Calculated properties

Within rev-vdW-DF2, the band of the antisymmetric Si-Cl stretch of Cl bonded to Si (3 modes per cell) at the reacting site after the step O-H* + Si2Cl6 → O-Si(SiCl3)Cl2* + HCl (SiCl3 = trichlorosilyl) on amorphous InGaZnO4 with 6.9 OH per nm² (1.2 nm² cell) (remark: not checked against measurements; one small patch, and a learned potential made the glass; the product may have lower forms) is found to have an out-of-plane IR intensity per cell of 72 km/mol.

Within r²SCAN+rVV10, the band of the O-H stretch of hydrogen-bonded OH bonded to Si (4 modes per cell) at the reacting site before the step O-H* + Hf(NMe2)4 → O-Hf(NMe2)3* + HNMe2 on β-Si3N4(0001) with OH and NH coverages of 6.0 and 6.0 nm⁻² (1.5 nm² cell) (remark: not checked against measurements) is found to have an out-of-plane IR intensity per cell of 17 km/mol.

The band of the Hf-O stretch of OH bonded to Hf (mixed with the motion of the slab's own bonds; the higher in wavenumber of 2 such; one mode per cell) at the reacting site before the step O-Hf(C5H5)(OH)2* + H2O → O-Hf(OH)3* + CpH (earlier: HfCp(NMe2)3 binds at O-H and loses NMe2 as HNMe2, then H2O replaces the grafted group's NMe2 with OH, releasing HNMe2 (twice)) on hydroxylated α-cristobalite SiO2(101) (single silanols, 4.9 OH/nm²) (1.6 nm² cell) was studied in r²SCAN+rVV10 (remark: not checked against measurements; less sure, as it couples to atoms that were held), where its out-of-plane IR intensity per cell equals 5.3 km/mol.

Within r²SCAN+rVV10, the band of the Si-H stretch of SiH3 bonded to Si (one mode per cell) at the reacting site before the step SiH3* → SiH* + H2(g) (at two bonded surface atoms (Si-SiH3 and Si-H)) on H-terminated Si(110) (apart from the reaction site) (1.3 nm² cell) (remark: not checked against measurements) is found to have an out-of-plane IR intensity per cell of 0.2 km/mol.

Within r²SCAN+rVV10, the band of the skeletal bend at Hf bonded to six O (mixed with the skeletal bend at Mo bonded to Cl and five O; Mo-O stretch of O bonded to two Hf and Mo; one mode per cell) at the reacting site after the step O-H* + MoO2Cl2 → O-MoO2Cl* + HCl on hydroxylated m-HfO2(001) with 7.6 bridging OH/nm² (1.1 nm² cell) (remark: not checked against measurements; the product may have lower forms; less sure, as it couples to atoms that were held) is found to have an out-of-plane IR intensity per cell of 26 km/mol.

Within r²SCAN+rVV10, the band of the rock of CH3 bonded to Si (mixed with the antisymmetric Si-C stretch of CH3 bonded to Si; the 2nd highest in wavenumber of 3 such; 2 modes per cell) at the reacting site after the step SiMe3(NMe2) → SiMe3* + NMe2* on clean germanium (100) surface with p(2×2) dimer buckling (1.3 nm² cell) (remark: not checked against measurements; the product may have lower forms) is found to have an out-of-plane IR intensity per cell of 1.2 km/mol.

Within r²SCAN+rVV10, the band of the skeletal bend at CH bonded to two C and two Mo (mixed with the bend of CH bonded to two C and two Mo; the higher in wavenumber of 2 such; one mode per cell) at the reacting site before the step C5H5* + H* → CpH (earlier: CpH dissociates at a bond to H) on pristine Mo(110) slab (1.1 nm² cell) (remark: not checked against measurements) is found to have an out-of-plane IR intensity per cell of 0.0 km/mol.

The band of the symmetric In-C stretch of CH3 bonded to In (one mode per cell) at the reacting site after the step InMe3 → InMe2* + Me* on Ru(0001) with hcp-site O at one-quarter-monolayer coverage in a (2×2) arrangement (1.0 nm² cell) was studied in r²SCAN+rVV10 (remark: not checked against measurements; the product may have lower forms), where its out-of-plane IR intensity per cell equals 5.5 km/mol.

Within GGA-PBEsol, the band of the bend of CH bonded to three Si (mixed with the antisymmetric Si-C stretch of CH bonded to three Si; 4 modes per cell) at the reacting site before the step H* + H* → H2(g) (at two neighbouring atoms of a step's edge (C-H and C-H); with very narrow terraces) on H-covered 4H-SiC(0001) with bilayer steps (2.6 nm² cell) (remark: not checked against measurements) is found to have an out-of-plane IR intensity per cell of 25 km/mol.

The band of the rock of CH2 bonded to C and Ir (mixed with the rock of CH3 bonded to C; one mode per cell) at the reacting site before the step Et* + H* → C2H6 (earlier: C2H6 dissociates at a bond to H) on pristine Ir(111) slab (1.0 nm² cell) was studied in r²SCAN+rVV10 (remark: not checked against measurements), where its out-of-plane IR intensity per cell equals 0.0 km/mol.